| Compound | Symmetry | Case | Theory | Remark | Result |
|---|---|---|---|---|---|
| tetragonal Mo5CuAl2 | P-4m2 | neutral Mo-site vacancy (V_Mo) (next to 4 Al, 2 Cu and 8 Mo), 32-atom supercell, elemental reference states | HSE | doubtful: it includes the strain energy of another functional's geometry | formation energy 2.3 eV |
| orthorhombic CaTi2O4 | Cmcm | Zr replacing Ti (Zr_Ti), sublattice concentration 1/12 | r²SCAN | - | electronic density of states near the Fermi level (within about 0.4 eV) 0.414 states/eV per atom |